Q: What does rev-vdW-DF2 give for a sheet of B2CSe (R3m) (1 layer)?
A: The ΔHf is 0.3 eV per atom.